When a 2D form of Sb₆Se₂Te₇ (Cm, No. 8) (1 layer) is calculated with HSEsol (remark: doubtful), the electron affinity is 4.23 eV.

When a 2D form of α-MgCl₂ (R3̄m, No. 166) (4 layers) is calculated with HLE16, the electron affinity is 2.61 eV.

We ran r2SCAN+D3(BJ)-ATM on a (010) slab of SrBiO₂Br (P2₁/m, No. 11) (4.2 Å film) and found that its electron affinity is 2.71 eV.

We ran HSE06 hybrid DFT on the (100) surface of HfZrN2O (I4mm) (8.0 Å film) and found that its electron affinity is 1.88 eV.

When a (112̄0) slab of gold cobalt sulfide (AuCoS₂) (P6₃/mmc, No. 194) (8.3 Å film) is calculated with r2SCAN meta-GGA, the electron affinity is 5.51 eV.

When the (100) surface of Pb2SeTe (Pmn21) (11.4 Å film) is calculated with HISS, the electron affinity is 3.96 eV.

We ran HSE06+D3(BJ) on a 2D form of gallium aluminum selenide (GaAlSe₃) (C2/m, No. 12) (2 layers) and found that its electron affinity is 4.20 eV.

We ran HSE06 hybrid DFT on a (110) slab of silver lead bromide (Ag₂PbBr₄) (C2/m, No. 12) (4.2 Å film) and found that its electron affinity is 4.39 eV.

We ran DFT (PBEsol) on a (110) slab of B₂PAs (I4̄2d, No. 122) (8.2 Å film) and found that its electron affinity is 5.01 eV.

We ran MS-B86bl on a (010) slab of AgGeSiP₃ (Cm, No. 8) (7.5 Å film) and found that its electron affinity is 4.88 eV.

When the (100) surface of TlHfSe2Cl (P21/m) (8.2 Å film) is calculated with N12, the electron affinity is 3.67 eV.

When a (100) slab of lead cadmium sulfide (Pb₄CdS₅) (Immm, No. 71) (8.2 Å film) is calculated with DFT (PBEsol), the electron affinity is 3.50 eV.

When a (100) slab of CsSbF₄ (C2, No. 5) (3.8 Å film) is calculated with HSE06 hybrid DFT, the electron affinity is 1.94 eV.

When a (001) slab of yttrium scandium nitride (YScN₂) (I4₁/amd, No. 141) (11.6 Å film) is calculated with HISS, the electron affinity is 2.39 eV.

When a (112̄0) slab of YScCS (P6₃mc, No. 186) (3.5 Å film) is calculated with DFT (PBEsol), the electron affinity is 2.30 eV.

We ran DFT (PBEsol) on a (001) slab of strontium platinum hydride (SrPtH₄) (Immm, No. 71) (14.0 Å film) and found that its electron affinity is 4.22 eV.